We ran r2SCAN+rVV10 on NaCl-type BaS and found that its E_f is -2.45 eV atom⁻¹. In experiments on it, the formation enthalpy is -443.5 kJ/mol (NaCl type, 298 K).